At the r2SCAN level, Mn2Ni3Ga [P63/mmc] shows a bulk modulus of 151 GPa.

At the r2SCAN level, the (001) facet of tetragonal Cr2RhPt2 intermetallic [No. 139] shows a surface energy γ of 1.52 J/m2.

According to HSE06, tetragonal Zn2AsBr [No. 122] has a theoretical smallest direct gap of 2.30 eV and a bandgap calculated with spin–orbit coupling (SOC) of 2.18 eV.

According to r2SCAN, monoclinic chromium phosphide (Cr2P) [No. 11] (no spin) has a bulk modulus of 227 GPa.

At the PBEsol level, the (110) facet of tetragonal hafnium aluminum germanide (HfAl2Ge) [No. 139] shows a surface energy γ of 1.39 J/m2.

According to r2SCAN, the (311) facet of cubic nickel indium tin boride (Ni20InSn2B6) [No. 225] (no spin) has an electron work function of 4.76 eV.

According to r2SCAN, hexagonal hafnium selenide (HfSe) [No. 187] has a net spin moment of 0.00 Bohr magnetons per atom.

According to r2SCAN+rVV10, triclinic mercury tantalum sulfide (HgTa2S4) [No. 1] has a net spin moment of 0.00 Bohr magnetons per atom.

At the r2SCAN+rVV10 level, hexagonal titanium niobium sulfide (Ti2Nb2S5) [No. 194] shows a V/N of 16.4 Å^3/atom.

According to r2SCAN+rVV10, monoclinic mercury sulfide (HgS3) [No. 5] has a net spin moment of 0.00 Bohr magnetons per atom.

According to r2SCAN, trigonal YCrTeO6 [No. 163] has a V/N of 12.3 Å^3/atom.

According to r2SCAN, Rb2K2Bi2Si2O7(CO3)2 [C2] has a formation enthalpy of -2.07 eV/atom.

At the r2SCAN level, a neutral Mn vacancy in Na2MnPt3 [R-3m] (Mn-rich) shows a formation energy of 1.27 eV.

At the r2SCAN+U level, monoclinic copper magnesium oxide (CuMg4O5) [No. 11] shows a maximum on-site magnetic moment of 0.65 Bohr magnetons, a net magnetization of 0.00 T and a magnetic energy difference ΔE = E_other − EFM (lowest-energy other order) of -59 meV per magnetic atom.

According to r2SCAN+rVV10, the (100) surface of CeNi3 [Pmma] (no spin) has an electron work function of 3.39 eV.

According to r2SCAN+rVV10, KLaS2 [R-3m] has a formation enthalpy of -2.21 eV/atom.

At the r2SCAN level, hexagonal TaCr2 intermetallic [No. 194] shows a bulk modulus of 260 GPa.

At the HSEsol level, monoclinic Li2SrCaMgSiN4 [No. 11] shows a theoretical electronic band gap of 2.85 eV.

At the RPBE level, the (110) facet of cubic magnesium palladium telluride (MgPdTe) [No. 216] (slab: large) shows a H adsorption energy (RPBE) of 0.06 eV, a RPBE adsorption energy of CO of -0.86 eV and a RPBE adsorption energy of H relative to that of CO of 0.92 eV.

According to r2SCAN, monoclinic Ba8Bi3AsSe2 [No. 11] has a clamped-ion permittivity ε∞ computed with the r2SCAN functional of 8.38.

According to r2SCAN+rVV10, monoclinic Cu2CdGeSe3S [No. 8] has a formation enthalpy of -0.43 eV/atom.

According to RPBE against the same mixture relaxed again, GeSi8C9 [P3m1] (compare: mixture) has a ΔE_RPBE vs. competing-phase mixture of 62 meV/atom.

According to r2SCAN, the (001) facet of monoclinic AlNbO4 [No. 12] has an ionisation energy of 7.15 eV.

At the r2SCAN+rVV10 level, orthorhombic TaSeS [No. 62] shows a bulk modulus of 48 GPa.